Simulation summary

clean W(110) surface, Cl atom (in Cl2Mo; bonded to Mo, and to W of the surface; one of 2 alike) of reacted MoOCl4 (split into Cl2Mo (on W), O (on W) and 2 × Cl (on W)), surface coverage 0.88 nm⁻² by r2SCAN ΔSCF on r2SCAN+rVV10 geometries (remark: its lab check passed, but had no case like this; other products may be lower) -> binding energy of the Cl 2p3/2 photoemission line (zero at the Fermi level, calibrated using one measured line) 198.96 eV
neutral He atom interacting with a neutral Hg atom in vacuum, lowest unrestricted SCF solution located by scalar-relativistic LDA (remark: unlike r2SCAN's) -> difference between the numbers of majority- and minority-spin electrons at 0.35 Å 0.00, difference between the numbers of majority- and minority-spin electrons at 0.4 Å 0.00
W2B (I4/mcm, no. 140), structure optimized with r2SCAN by r2SCAN + SOC + Boltzmann transport with a constant mean free path (remark: the same calculation in r2SCAN missed its lab check; the lattice has imaginary phonons at 295 K in one or more functionals) -> Hall carrier concentration nH at 295 K (from the magnitude of the mean RH) 3.35 ×10²² cm⁻³, Hall-effect mobility at 295 K per nm of carrier mean free path 1.86 cm²/Vs
reaction TiBr4* + SiH3* → TiBr3* + SiH3Br* on Si-terminated TiSi(210) (axes b < c < a) by harmonic transition-state theory on r2SCAN+rVV10//rev-vdW-DF2 (remark: the same calculation in rev-vdW-DF2 missed its lab check on barriers; a lower minimum lies just before the saddle) -> log10 of the forward rate constant in s⁻¹ at 200 °C, per site at unit coverages 3.9, log10 of the forward rate constant in s⁻¹ at 300 °C, per site at unit coverages 5.5, log10 of the forward rate constant in s⁻¹ at 400 °C, per site at unit coverages 6.6
formation of ScCl2 and SiH3Cl from ScCl3 and SiH3 via gas-phase abstraction by ωB97M-V//ωB97X-D3(BJ) -> Eckart κ(T) for the highest transition state at T = 100 °C 1, Eckart κ(T) for the highest transition state at T = 200 °C 1, Eckart κ(T) for the highest transition state at T = 300 °C 1, Eckart κ(T) for the highest transition state at T = 400 °C 1
amorphous HfO2 (6.7 F nm⁻²), reaction Hf(Me2amd)2* + F* + H(Me2amd)(g) → Hf(Me2amd)3* + HF(g) (Me2amd = N,N'-dimethylacetamidinate) at a top Hf atom (originally bonded to 5 F and 1 O), 1.19 nm² surface cell by r2SCAN+rVV10 (remark: not checked against measurements; a state may be metastable; crowded by its periodic images; one patch of a glass that a learned potential made; the surface is metastable, as it has a lower form) -> reaction energy of ligand uptake 0.16 eV
neutral Cl loss channel in DEA to gaseous GeCl2(OH2) leaving GeCl(OH2)⁻ as a loosely bound complex by PBE0-D3(BJ)//ωB97X-D3(BJ) (remark: not checked against measurements) -> thermodynamic threshold energy at 0 K 2.85 eV
a shorted capacitor of wurtzite Al0.67Sc0.33N (0001) between Pt(111) electrodes, 8 cation planes thick, ordered alloy with zigzag chains of the rarer cation, fcc Pt strained to fit the film, abrupt single-domain model, with 2/3 N added for each outermost cation at its top interface, at the bottom electrode by LDA on r2SCAN+rVV10 geometries (remark: the same calculation in r2SCAN+rVV10 missed its lab check; an electrode reconstructed; includes any change in the interface's bonding) -> switching-induced shift of the electron injection barrier (P away from minus toward the electrode) -0.29 eV
gaseous CrO2F⁻, triplet, anion of: fluorodioxochromium by r2SCAN-D4//ωB97X-D3(BJ) (remark: the singlet is spin-contaminated, so the true gap may differ much) -> electronic energy difference (singlet minus triplet) 0.19 eV
amorphous Al2O3 surface with an OH density of 7.2 nm⁻², reaction O-H* + SiMe2(C2H4CF3)(NMe2) → O-SiMe2(C2H4CF3)* + HNMe2 (SiMe2(C2H4CF3)(NMe2) = (dimethylamino)dimethyl(3,3,3-trifluoropropyl)silane), supercell area 1.11 nm², p_gas = 10 Pa by transition-state theory on HSE06-D3(BJ)//r2SCAN+rVV10 (remark: r2SCAN+rVV10 missed its lab check on sticking probabilities; a higher saddle may lie on the way; one patch of a glass that a learned potential made; the saddle covers only part of the step; the slab has a lower form) -> activation energy for reaction out of the adsorbed state from the Arrhenius equation at 250 °C 0.83 eV, log10 of the first-order rate constant for reaction of the adsorbed species, in s⁻¹, at 250 °C 3.5, decadic logarithm of the reverse reaction rate constant, k in s⁻¹, at 250 °C 12.4, log10 of the reactive sticking probability at 250 °C -6.1
wurtzite GaN (P6_3mc, no. 186), nickel interstitial defect, charge +1, spin 1/2, about Cs symmetry, nucleus: Ni with 3 N at 1.92 to 1.98 Å and 6 Ga at 2.31 to 2.46 Å, part of the defect and with the most spin by DFT-HSE06 -> Voronoi atomic spin population ρ 0.866 electrons, net s-electron spin within the atom's projector augmented-wave sphere 0.005 electrons, PAW-sphere p spin population of the atom 0.009 electrons, Nd↑ − Nd↓ in the atom's PAW sphere 0.842 electrons
gaseous GeHI2⁺, singlet, cation of: diiodogermyl radical by ωB97X-D3(BJ) -> mode 1 harmonic frequency (6 modes sorted low to high) 79 cm-1, mode 2 harmonic frequency (6 modes sorted low to high) 270 cm-1, mode 3 harmonic frequency (6 modes sorted low to high) 358 cm-1, mode 4 harmonic frequency (6 modes sorted low to high) 424 cm-1, mode 5 harmonic frequency (6 modes sorted low to high) 690 cm-1, mode 6 harmonic frequency (6 modes sorted low to high) 2238 cm-1